Within r2SCAN meta-GGA, FrH3K2 in P-3m1 is found to have an energy of formation of -0.24 eV per atom.

Within PET-MAD-S 1.6 (machine-learned potential), Sr2Ca in I4/mmm is found to have an energy of formation of 0.01 eV per atom.

AlAuNb in I4mm was studied in PET-MAD-S 1.6 (machine-learned potential), where its energy of formation equals -0.32 eV per atom.

ordered Cd0.2Zn0.8Se0.2S0.6Te0.2 in C2 was studied in SevenNet-l3i5 (machine-learned potential), where its energy of formation equals -0.67 eV per atom.

AuCuSi2Y2 in P-6m2 was studied in r2SCAN meta-GGA, where its energy of formation equals -0.82 eV per atom.

AlGa3In2Sb6 in P-4m2 was studied in vdW-DF3-opt1 (remark: doubtful: it includes the strain energy of another functional's geometry), where its energy of formation equals -0.10 eV per atom.

Within r2SCAN meta-GGA, SrLiAgO2 in P-4m2 is found to have an energy of formation of -1.75 eV per atom.

ordered InAs0.4Sb0.6 in Imm2 was studied in HSE06 hybrid DFT (remark: doubtful: it includes the strain energy of another functional's geometry), where its energy of formation equals -0.27 eV per atom.